Calculated properties

Crystal & System & Functional & Remark & Distance from Al to its nearest bonded Ru neighbour [angstrom] & Distance from Al to its farthest bonded Ru neighbor [angstrom] & d_min(Al–Al) [angstrom] & Longest Al-Al bond distance [angstrom] & Al–C(ads) bond length [angstrom] & Al–Cr(ads) bond length [angstrom] \\
\hline
clean RuAl(110) & surface Al atom (bonded to 6 Ru and 3 Al, and to 2 C and Cr of the adsorbate; 0.1 Å below the adsorbate-free surface's top heavy atom; one of 2 alike) beside intact adsorbed Cr(CO)6, coverage = 1.00/nm2 & r2SCAN+rVV10 & at best metastable, as a reacted form is lower & 2.46 & 2.63 & 2.89 & 2.93 & 2.23 & 2.66 \\